Simulation summary

formula	system	functional	remark	result
single W adatom on C11b WSi$_{2}$(103) with mixed Si/W termination	without surface reconstruction	r2SCAN + transition-state theory with r2SCAN vibrations	this method missed its lab check on pure metals' adatoms; its lowest form is W on Si's site plus Si adatom; this ideal face wouldn't be stable in equilibrium; may not be converged with the cell's size	lg(δD) for surface mass transport parallel to [010], δD in cm³/s, T = 100 °C, stoichiometric crystal -40.7; lg(δD) for surface mass transport parallel to [010], δD in cm³/s, T = 300 °C, stoichiometric crystal -29.7; lg(δD) for surface mass transport parallel to [010], δD in cm³/s, T = 400 °C, stoichiometric crystal -26.7
Mo adatom on the C11b MoSi$_{2}$(110) slab terminated by a plane of Mo and Si atoms	without surface reconstruction	r2SCAN + transition-state theory with r2SCAN vibrations	this method missed its lab check on pure metals' adatoms; its lowest form is Mo on Si's site plus Si adatom; uses lower magnetic states in which it wasn't relaxed; this ideal face wouldn't be stable in equilibrium; may not be converged with the cell's size	log₁₀ δD (surface mass transport, cm³/s, 100 °C, across [$\bar{1}$10], stoichiometric) -59.7; log₁₀ δD (surface mass transport, cm³/s, 300 °C, across [$\bar{1}$10], stoichiometric) -42.3; log₁₀ δD (surface mass transport, cm³/s, 400 °C, across [$\bar{1}$10], stoichiometric) -37.5